First-principles data

amorphous SiO2 with 4.1 OH per nm², reaction Mo(CO)6 → Mo(CO)5* + CO at a full inhibitor layer of methanesulfonic acid (bound by MeSO3H + OH* → CH3SO3* + H2O; 3.4 per nm²), 1.45 nm² cell
functional: r2SCAN+rVV10
remark: one patch of a glass that a learned potential made; the slab has a lower form
reacting Mo-O distance at the transition state: 3.08 Å
reacting Mo-C distance at the transition state: 3.45 Å

amorphous Al2O3 with 7.2 OH per 100 Å² of surface, reaction Mo(CO)6 → Mo(CO)5* + CO at a full inhibitor layer of CF3COOH (bound by CF3COOH + OH* → C2O2F3* + H2O; 3.6 per nm²), less one molecule per cell,, surface cell area 1.11 nm²
functional: r2SCAN+rVV10
remark: one patch of a glass that a learned potential made; the slab has a lower form
reacting Mo-O distance at the transition state: 2.90 Å
reacting Mo-C distance at the transition state: 3.02 Å

amorphous Si3N4 with 4.3 NH2 and 4.3 NH per nm², reaction [C5H7O2]* + MoO2Br2 → Br* + [C5H7O2]MoO2Br at a full inhibitor layer of acetylacetone (enol) (bound by Hacac + NH2* → C5H7O2* + NH3; 3.4 per nm²), less one molecule per cell,, 1.16 nm² cell
functional: r2SCAN+rVV10
remark: one patch of a glass that a learned potential made; the slab has a lower form
reacting Mo-O distance at the transition state: 2.22 Å
reacting Br-Si distance at the transition state: 2.75 Å
reacting Mo-Br distance at the transition state: 2.63 Å
reacting O-Si distance at the transition state: 2.10 Å